Simulation summary

Q: What does r²SCAN give for Hf4AuGaN2 (space group P-6m2, No. 187)?
A: The mean Bader charge (Hf) is 1.66 e, the mean Bader charge (Au) is -1.51 e, the mean Bader charge (Ga) is -1.12 e and the mean Bader charge (N) is -2.01 e.

Task: estimate the r²SCAN result for In4GeS4 (space group Pa-3, No. 205).
Answer: shear modulus 19.4 GPa, Young's modulus 48.7 GPa, Poisson ratio 0.25, density 4.71 g/cm³, hydrostatic bulk modulus 32.8 GPa and universal anisotropy index 0.46

Task: estimate the r2SCAN+rVV10 result for C26H46Si2 (space group P-1, No. 2).
Answer: volume 8.4 Å³/atom

Q: What does r²SCAN give for Y8CuGe5 (space group I-4, No. 82)?
A: The mean Bader basin volume (Y) is 17.3 Å³, the mean Bader basin volume (Cu) is 31.0 Å³ and the mean Bader basin volume (Ge) is 34.7 Å³.

Task: estimate the r2SCAN+rVV10 result for PdSBr3 (space group C2/c).
Answer: energy above hull 75 meV/atom, cohesive energy 2.60 eV/atom and density 4.44 g/cm³

Q: What does r²SCAN give for PdCuAu5 (space group Cmmm)?
A: The volume is 17.8 Å³/atom.

Task: estimate the r²SCAN result for TaMo2Si6 (space group C222, No. 21).
Answer: mean interband ε2 from 800 to 2500 nm 12

Task: estimate the r²SCAN result for ordered Sr0.5Ca0.5 (space group P4/nmm, No. 129).
Answer: field gradient Vzz (Sr) -0.85 ×10²¹ V/m², field gradient's asymmetry (Sr) 0.00, quadrupole coupling size (Sr) 6.25 MHz, highest NQR line (Sr) 1.04 MHz, field gradient Vzz (Ca) 0.21 ×10²¹ V/m² and field gradient's asymmetry (Ca) 0.00